Formula; Space group; System; Functional; Isotropic part of the surface stress tensor (positive for tension) [N/m]
elemental magnesium(100) surface; #139; top layer Mg, then Mg; r²SCAN; 1.2